Calculated properties

Ca3TeO6 (P21/c), Te on Ca's site, site 2a at 0 0 0, in the growth that favours it most | r²SCAN with HSE06 band edges (remark: further charges may be stable) | formation energy with Fermi level at valence band top (charge +4): -6.71 eV | formation energy with Fermi level at valence band top (charge +3): -4.67 eV | formation energy with Fermi level at valence band top (charge +2): -3.24 eV | formation energy with Fermi level at valence band top (charge +1): 0.46 eV | formation energy with Fermi level at valence band top (charge 0): 3.99 eV | formation energy with Fermi level at valence band top (charge -1): 7.99 eV
Bi4Ge3O12 (I-43d), N on O's site | r²SCAN with HSE06 band edges | zero phonon line (electron capture at charge 0): 3.27 eV | relaxation energy (electron capture at charge 0): 1.09 eV | mean phonon energy (electron capture at charge 0): 47 meV | lower bound on the Huang Rhys factor (electron capture at charge 0): 23.5 | classical barrier to nonradiative capture (electron capture at charge 0): 1.08 eV | emission peak if radiative (electron capture at charge 0): 2.18 eV
InO₃Sc (Pnma), (100)-oriented surface, terminated by 2 O over O, from the bulk band edges | DFT-r2SCAN | ionization energy: 6.10 eV
C₁₈H₁₅CrNO₃ (P1̄), Vac(C) center, site 2i at 0.01 0.17 0.91 | r²SCAN+rVV10 with HSE06 band edges | transition level above valence band (0/-1): 3.24 eV | transition level below conduction band (0/-1): 0.74 eV | transition level above valence band (-1/-2): 3.51 eV | transition level below conduction band (-1/-2): 0.47 eV
CuAu-I In₀.₅Al₀.₅As, Si(Al) center | DFT-HSE06 | transition level above valence band (+1/0): 1.53 eV | transition level below conduction band (+1/0): 0.00 eV
ordered Ga₀.₇₅Al₀.₂₅P (P4̄3m), Mg(Al) center, in the growth that favours it most | r²SCAN with HSE06 band edges | formation energy with Fermi level in mid gap: 0.56 eV
Mg2(SeO3)F2 (Pnma), Sc on Mg's site | DFT-HSE06 | transition level above valence band (+1/-1): 4.41 eV | transition level below conduction band (+1/-1): 2.40 eV
O₆ScY₃ (Ia3̄), Mg(Sc) center | r²SCAN with HSE06 band edges | emission width at 300 K (electron capture at charge 0): 0.69 eV
O₆Sc₃Y (P2₁/m), Vac(O) center, site 2e at 0.47 0.25 0.1 | DD-RSH-CAM (remark: further charges may be stable) | transition level above valence band (+2/+1): 4.19 eV | transition level below conduction band (+2/+1): 1.23 eV | transition level above valence band (+1/0): 4.74 eV | transition level below conduction band (+1/0): 0.68 eV
cubic gallium monophosphide, Vac(P)-Hᵢ | DFT-HSE06 (remark: v_P–H_i can rearrange into a lower defect; v_P can rearrange into a lower defect) | binding energy (positive if they attract) (Fermi level at the valence band's top): 1.02 eV | binding energy (positive if they attract) (Fermi level at mid-gap): 1.93 eV | binding energy (positive if they attract) (between neutral defects): 2.63 eV
AgLaO₄Ti (P4/nmm), (101)-oriented surface, terminated by O over La | DFT-r2SCAN | filled surface states above valence top: 0.23 eV | empty surface states below conduction bottom: 0.14 eV | tensile surface stress averaged over directions: 0.6 N/m
CeIn₄Pd (Cmcm), (010)-oriented surface, terminated by In over Ce | DFT-r2SCAN | work function: 3.96 eV